Simulation summary

Within r2SCAN, Nb15Mo [Cmmm] is found to have a D(E_F) of 1.30 per eV per atom.
Within r2SCAN, FeRh4Ge2 [R-3m] is found to have a Re ε_r at 633 nm wavelength of 5.3 and an optical dielectric constant (imaginary part, 633 nm) of 27.
PdMoV2 [P4/mmm, no. 123] was studied in r2SCAN, where its net magnetic moment μ equals 0.0 Bohr magnetons per atom.
Al2ZnPtY [I4mm, no. 107] was studied in r2SCAN, where its mean Bader effective charge Q_B of Y equals 1.77 e, its mean Bader effective charge Q_B of Pt equals -3.21 e, its mean Bader effective charge Q_B of Zn equals -1.49 e and its mean Bader effective charge Q_B of Al equals 1.47 e.